First-principles data

Task: estimate the r²SCAN result for Sc2Ni2Si3 (space group Cmcm) (no spin).
Answer: density ρ 4.72 g cm⁻³, cohesive energy per atom 5.31 eV per atom and Fermi-level density of states 0.429 per eV per atom

Task: estimate the r2SCAN+rVV10 result for YBiSnO6 (space group #150).
Answer: density ρ 7.08 g cm⁻³, ΔE vs. competing phases 39 meV atom⁻¹ and cohesive energy per atom 5.19 eV per atom

Q: What does r²SCAN give for Hf5B2 (space group #65)?
A: The density ρ is 12.69 g cm⁻³, the ΔE vs. competing phases is 75 meV atom⁻¹, the cohesive energy per atom is 6.70 eV per atom and the Fermi-level density of states is 0.75 per eV per atom.

Q: What does r²SCAN give for ZrNb2N2 (space group #194)?
A: The density ρ is 7.80 g cm⁻³, the ΔE vs. competing phases is 127 meV atom⁻¹, the cohesive energy per atom is 6.91 eV per atom and the Fermi-level density of states is 0.31 per eV per atom.

Q: What does r²SCAN give for Ba2PtHfO6 (space group P63/mmc)?
A: The density ρ is 8.63 g cm⁻³ and the cohesive energy per atom is 6.03 eV per atom.

Measurements on GaSbO4 (tetragonal, P42/mnm) find a density of 6.57 g/cm³.
Q: What does r²SCAN give for gallium antimonate (GaSbO4) (space group #18) (non-spin-polarized)?
A: The density ρ is 6.67 g cm⁻³ and the cohesive energy per atom is 4.57 eV per atom.

Task: estimate the r2SCAN+rVV10 result for NaIn2Bi (space group I4/mmm).
Answer: density ρ 7.18 g cm⁻³, ΔE vs. competing phases 57 meV atom⁻¹, cohesive energy per atom 2.40 eV per atom and Fermi-level density of states 0.35 per eV per atom

Task: estimate the r2SCAN+rVV10 result for Co2NbTe6 (space group #164).
Answer: density ρ 7.46 g cm⁻³, ΔE vs. competing phases 16 meV atom⁻¹, cohesive energy per atom 3.83 eV per atom and Fermi-level density of states 0.46 per eV per atom

Experimentally, CrB2 (P6/mmm) has a density of 5.1 g/cm³.
Task: estimate the r²SCAN result for chromium diboride (CrB2) (space group #141).
Answer: density ρ 5.24 g cm⁻³, ΔE vs. competing phases 6 meV atom⁻¹, cohesive energy per atom 5.63 eV per atom and Fermi-level density of states 0.39 per eV per atom

Task: estimate the r²SCAN result for CaBi2SiO6 (space group #2).
Answer: density ρ 6.40 g cm⁻³, ΔE vs. competing phases 23 meV atom⁻¹ and cohesive energy per atom 5.10 eV per atom

Q: What does r2SCAN+U give for K2Mn3F9 (space group Cmmm)?
A: The density ρ is 3.37 g cm⁻³, the ΔE vs. competing phases is 5 meV atom⁻¹ and the Fermi-level density of states is 0.15 per eV per atom.

Task: estimate the r²SCAN result for Y2MgMoO6 (space group #14).
Answer: density ρ 5.62 g cm⁻³, ΔE vs. competing phases 75 meV atom⁻¹ and cohesive energy per atom 6.40 eV per atom

Q: What does r²SCAN give for PaIr3B2 (space group #191)?
A: The density ρ is 16.93 g cm⁻³, the ΔE vs. competing phases is -36 meV atom⁻¹, the cohesive energy per atom is 7.40 eV per atom and the Fermi-level density of states is 0.25 per eV per atom.

Q: What does r²SCAN give for ZnBe5N4 (space group #156)?
A: The density ρ is 3.70 g cm⁻³, the ΔE vs. competing phases is 56 meV atom⁻¹ and the cohesive energy per atom is 4.93 eV per atom.

Q: What does r²SCAN give for HfNb2O5 (space group #71)?
A: The density ρ is 7.80 g cm⁻³, the ΔE vs. competing phases is 338 meV atom⁻¹, the cohesive energy per atom is 6.89 eV per atom and the Fermi-level density of states is 0.22 per eV per atom.

Task: estimate the r²SCAN result for La2Fe2GaGe2Si (space group #1).
Answer: density ρ 6.64 g cm⁻³, cohesive energy per atom 4.65 eV per atom and Fermi-level density of states 0.434 per eV per atom

Q: What does r2SCAN+U+rVV10 give for V(AsO4)F (space group #13)?
A: The density ρ is 4.40 g cm⁻³ and the ΔE vs. competing phases is 27 meV atom⁻¹.

Task: estimate the r²SCAN result for CaBe(CO3)2 (space group #113).
Answer: density ρ 2.12 g cm⁻³, ΔE vs. competing phases 83 meV atom⁻¹ and cohesive energy per atom 5.96 eV per atom

Q: What does r²SCAN give for Li2AuF6 (space group #136)?
A: The density ρ is 5.20 g cm⁻³ and the cohesive energy per atom is 3.34 eV per atom.

Task: estimate the r²SCAN result for ordered Sn0.25Ge0.25Si0.5 (space group #186).
Answer: density ρ 4.25 g cm⁻³, ΔE vs. competing phases 109 meV atom⁻¹ and cohesive energy per atom 4.01 eV per atom

Task: estimate the r2SCAN+rVV10 result for ordered Rb0.5Na0.5S (space group #189).
Answer: density ρ 2.50 g cm⁻³, ΔE vs. competing phases 90 meV atom⁻¹ and cohesive energy per atom 3.03 eV per atom

Q: What does r2SCAN+rVV10 give for CuInO(AsO4) (space group #2)?
A: The density ρ is 5.64 g cm⁻³, the ΔE vs. competing phases is 44 meV atom⁻¹ and the cohesive energy per atom is 4.42 eV per atom.

Task: estimate the GGA-PBEsol result for CaCeEuYBi2Au2O12 (space group P1).
Answer: density ρ 8.34 g cm⁻³, ΔE vs. competing phases 54 meV atom⁻¹ and Fermi-level density of states 0.37 per eV per atom

Q: What does r2SCAN+rVV10 give for YZrAsS5 (space group P21/c) (no spin)?
A: The density ρ is 4.15 g cm⁻³ and the cohesive energy per atom is 5.07 eV per atom.